DFT results

Compound  Symmetry  Functional  Remark  Result
CaAg2NiF6  Pmmn, #59  r²SCAN+U  -  net spin moment 0.2 μ_B/atom
Au5Si2Bi2  P-1, #2  r²SCAN  -  C44 12.2 GPa; C55 16.8 GPa; C66 6.3 GPa; C14 5.4 GPa; C15 -0.2 GPa; C16 0.7 GPa
Ba4Te3  R-3m  r²SCAN+rVV10  metallic, and in good metals electrons carry most of the heat  bulk-to-shear modulus ratio 2.44; vl 2.78 km/s; speed of sound (transverse waves) 1.43 km/s; average acoustic velocity 1.60 km/s; Debye characteristic temperature 131 K; minimal lattice thermal conductivity (k_min) 0.24 W/(m·K)
CaFeAl9  P6_3/mmc, #194  r²SCAN  -  elastic shear modulus 28.0 GPa; Young modulus 75.1 GPa; Poisson coefficient 0.34; density 2.93 g cm⁻³; K 77.4 GPa; elastic anisotropy index Aᵁ 3.9
Sc2MnPtC  P4/mmm, #123  r²SCAN  -  3d orbital population per Sc atom (occupied states) 1.8; centroid of the occupied Sc 3d PDOS (EF = 0) -2.53 eV; 3d orbital population per Mn atom (occupied states) 5.5; centroid of the occupied Mn 3d PDOS (EF = 0) -3.03 eV; 5d orbital population per Pt atom (occupied states) 9.1; centroid of the occupied Pt 5d PDOS (EF = 0) -3.22 eV
MgSc3Zr2N6  C2/m, #12  r²SCAN  -  first-neighbor distance r(Zr–N) 2.17 Å; first-neighbor distance r(Sc–N) 2.22 Å; first-neighbor distance r(Mg–N) 2.26 Å
Pd7In3  C2/m, #12  r²SCAN  -  average atomic basin volume of palladium from Bader analysis 16.8 Å^3; average atomic basin volume of indium from Bader analysis 15.0 Å^3
PH4At  P4/nmm, #129  r²SCAN+rVV10  -  mn* parallel to the (001) plane 0.39 m₀; conduction-band effective mass along c 0.50 m₀
CsSO3F  P2_1/c, #14  r²SCAN  -  unsigned quadrupole coupling constant (QCC) of S 17.2 MHz; S NQR frequency ν_NQR (highest line) 8.59 MHz; electric field gradient Vzz at F 23.0 ×10²¹ V/m²; asymmetry parameter of the electric field gradient at F 0.00
Sr2Ni2AsP  P-6m2, #187  r²SCAN  -  average atomic basin volume of strontium from Bader analysis 18.6 Å^3; average atomic basin volume of nickel from Bader analysis 17.7 Å^3; average atomic basin volume of arsenic from Bader analysis 26.5 Å^3; average atomic basin volume of phosphorus from Bader analysis 25.2 Å^3
Hf2Ni2Bi  P4/mbm  r²SCAN  -  electric field gradient Vzz at Hf -22.1 ×10²¹ V/m²; asymmetry parameter of the electric field gradient at Hf 0.76; unsigned quadrupole coupling constant (QCC) of Hf 1800 MHz; Hf NQR frequency ν_NQR (highest line) 362 MHz; electric field gradient Vzz at Ni 3.77 ×10²¹ V/m²; asymmetry parameter of the electric field gradient at Ni 0.39
Sc4Bi2PSe  P2/m, #10  r²SCAN  -  optical reflectivity R at 450 nm 45 %; optical reflectivity R at 550 nm 42 %; optical reflectivity R at 633 nm 40 %; optical reflectivity R at 650 nm 40 %